First-principles data

α-gallium mononitride, complex formed by a Mn atom occupying a Ga lattice site and a Be interstitial defect, charge +1, Cs symmetry, atom: the defect's Be, with 3 N, 3 Ga and 1 Mn as neighbours
functional: DFT-r2SCAN
maximum eigenvalue of the atom's 3×3 on-site Hessian block (all other atoms frozen): 19.4 eV/Å²
middle eigenvalue of the on-site force-constant matrix with all other atoms held fixed: 15.2 eV/Å²
lowest eigenvalue of the single-atom Hessian (all other atoms frozen): 7.78 eV/Å²